| Crystal | Functional | Remark | Result |
|---|---|---|---|
| FeS2(100) covered by Ar(100) | r²SCAN+rVV10 with HSE06 band edges | - | valence band offset ΔE_v (positive if lower in FeS2) -5.06 eV; conduction band offset ΔE_c (positive if lower in FeS2) 3.12 eV |
| NiCl2(0001) covered by t-ZrO2(001) | r²SCAN+rVV10 with HSE06 band edges | - | valence band offset ΔE_v (positive if lower in NiCl2) -0.882 eV; conduction band offset ΔE_c (positive if lower in NiCl2) 0.576 eV |
| CuInSe2(110) covered by LaYO3(100) | r²SCAN+rVV10 with HSE06 band edges | - | valence band offset ΔE_v (positive if lower in CuInSe2) -1.98 eV; conduction band offset ΔE_c (positive if lower in CuInSe2) 3.63 eV |
| Zn2SnO4(010) [spinel (110)] covered by BiInO3(010) | r²SCAN+rVV10 with HSE06 band edges | - | valence band offset ΔE_v (positive if lower in Zn2SnO4) -0.0912 eV; conduction band offset ΔE_c (positive if lower in Zn2SnO4) 0.932 eV |
| Si(100) covered by BaSnO3(100) | r²SCAN+rVV10 with HSE06 band edges | - | valence band offset ΔE_v (positive if lower in Si) -2.69 eV; conduction band offset ΔE_c (positive if lower in Si) -1.22 eV |
| cubic PbTiO3(100) covered by SrS(100) | r²SCAN+rVV10 with HSE06 band edges | - | valence band offset ΔE_v (positive if lower in PbTiO3) 0.656 eV; conduction band offset ΔE_c (positive if lower in PbTiO3) 1.37 eV |
| F-43m ScNiSb(110) on Pm-3m BaSnO3(110), fit 4 | r²SCAN+rVV10 with HSE06 band edges | - | valence band offset ΔE_v (positive if lower in BaSnO3) 3.68 eV; conduction band offset ΔE_c (positive if lower in BaSnO3) 1.45 eV |
| F-43m GaP(100) on I41/a CaZnF4(001) | r²SCAN+rVV10 with HSE06 band edges | - | valence band offset ΔE_v (positive if lower in CaZnF4) 6.50 eV; conduction band offset ΔE_c (positive if lower in CaZnF4) 0.885 eV |
| I-42d AgInS2(110) on Pnma Bi2S3(100) | r²SCAN+rVV10 with HSE06 band edges | - | valence band offset ΔE_v (positive if lower in Bi2S3) 0.540 eV; conduction band offset ΔE_c (positive if lower in Bi2S3) 0.368 eV |
| trigonal Pr2O3(01-11) covered by Nd2O3(01-11) | r²SCAN+rVV10 with HSE06 band edges | 4f levels left out | valence band offset ΔE_v (positive if lower in Pr2O3) 0.185 eV; conduction band offset ΔE_c (positive if lower in Pr2O3) 0.262 eV |
| Fm-3m NaBr(100) on P63/mmc K3P(0001) | r²SCAN+rVV10 with HSE06 band edges | - | valence band offset ΔE_v (positive if lower in K3P) -4.34 eV; conduction band offset ΔE_c (positive if lower in K3P) 0.120 eV |
| R-3c GaF3(01-12) on R-3c Ga2O3(01-12) | r²SCAN+rVV10 with HSE06 band edges | - | valence band offset ΔE_v (positive if lower in Ga2O3) -2.10 eV; conduction band offset ΔE_c (positive if lower in Ga2O3) 1.03 eV |
| CdTe(110) covered by K2O(110) | r²SCAN+rVV10 with HSE06 band edges | - | valence band offset ΔE_v (positive if lower in CdTe) -0.969 eV; conduction band offset ΔE_c (positive if lower in CdTe) 0.955 eV |
| Zn2SnO4(100) [spinel (110)] covered by CaCl2(010) | r²SCAN+rVV10 with HSE06 band edges | - | valence band offset ΔE_v (positive if lower in Zn2SnO4) 0.801 eV; conduction band offset ΔE_c (positive if lower in Zn2SnO4) 5.03 eV |